First-principles data

According to PW6B95-D3(BJ)//ωB97X-D3(BJ), the pre-reactive complex for gas-phase ligand exchange between RhCl(CO)2 and Al(CH3)3 to form Rh(CH3)(CO)2 and Al(CH3)2Cl (singlet state) (remark: not checked against measurements) has a relative enthalpy at 298 K (vs. separated reactants) of -130.5 kJ mol⁻¹.